Q: What does HSE06-D3(BJ)//r²SCAN+rVV10 give for tetraisopropoxohafnium adsorbed on a full inhibitor layer of bis(dimethylamino)dimethylsilane (bound by SiMe2(NMe2)2 + H* → SiC4H12N* + C2H7N; 2.1 per nm²), less one molecule per cell, on amorphous SiO2 with 4.1 OH per nm² (1.45 nm² cell) (remark: not checked against measurements; crowded by its periodic images; one patch of a glass that a learned potential made; the reference layer relaxed to a lower form; the slab has a lower form)?
A: The molecular adsorption energy (negative if bound) is -1.31 eV.

Task: estimate the optB88-vdW//r²SCAN+rVV10 result for Mo(C6H6)2 adsorbed on a full inhibitor layer of acetylacetone (enol) (bound by Hacac + OH* → C5H7O2* + H2O; 3.6 per nm²), less one molecule per cell, on amorphous Al2O3 with 7.2×10¹⁴ OH/cm² (supercell area of 1.11 nm²) (remark: not checked against measurements; a structure isn't fully relaxed; one patch of a glass that a learned potential made; the slab has a lower form).
Answer: molecular adsorption energy (negative if bound) -0.72 eV

Task: estimate the HSE06-D3(BJ)//r²SCAN+rVV10 result for tetrakis(dimethylamido)hafnium adsorbed on a full inhibitor layer of dichlorodimethylsilane (bound by SiMe2Cl2 + H* → SiC2H6Cl* + HCl; 2.6 per nm²), less one molecule per cell, on amorphous Si3N4 surface with 4.3 NH2 nm⁻² and 4.3 NH nm⁻² (supercell area of 1.16 nm²) (remark: not checked against measurements; one patch of a glass that a learned potential made; the slab has a lower form).
Answer: molecular adsorption energy (negative if bound) -0.97 eV

Task: estimate the rev-vdW-DF2//r²SCAN+rVV10 result for H2 adsorbed on a full inhibitor layer of butanethiol (bound by BuSH → C4H9* + S* + ½ H2; 2.7 per nm²) on clean W(110) (supercell area of 1.48 nm²) (remark: r2SCAN+rVV10 missed its lab check on layers' densities and losses).
Answer: molecular adsorption energy (negative if bound) -0.08 eV

Task: estimate the optB88-vdW//r²SCAN+rVV10 result for bis(ethylcyclopentadienyl)ruthenium adsorbed on a full inhibitor layer of trimethoxy(propyl)silane (bound by Si(nPr)(OMe)3 + H* → SiC5H13O2* + CH4O; 2.5 per nm²), less one molecule per cell, on amorphous HfO2 with 6.7×10¹⁴ OH/cm² (supercell area of 1.19 nm²) (remark: not checked against measurements; one patch of a glass that a learned potential made).
Answer: molecular adsorption energy (negative if bound) -1.27 eV

Task: estimate the rev-vdW-DF2//r²SCAN+rVV10 result for tricarbonyl(2,3-dimethylbutadiene)ruthenium adsorbed on a full inhibitor layer of butanal (bound by butanal → C4H7O* + ½ H2; 3.8 per nm²), less one molecule per cell, on bare Ru(0001) (1.57 nm² cell) (remark: not checked against measurements; it binds more strongly between the inhibitors).
Answer: molecular adsorption energy (negative if bound) -0.70 eV

Task: estimate the optB88-vdW//r²SCAN+rVV10 result for tetrakis(dimethylamido)hafnium adsorbed on a full inhibitor layer of benzenethiol (bound by PhSH → C6H5S* + ½ H2; 5.4 per nm²) on bare Cu(111) (1.48 nm² cell) (remark: not checked against measurements).
Answer: molecular adsorption energy (negative if bound) -0.89 eV